## rhombohedral Ba3NiO4 (R-3c)
HSE06 results
remark: the magnetic order is undecided
site magnetic moment (max.): 1.49 μ_B
spontaneous magnetization: 0.00 T
magnetic energy difference ΔE = E_other − E_FM (lowest-energy other order): 0.0 meV per magnetic atom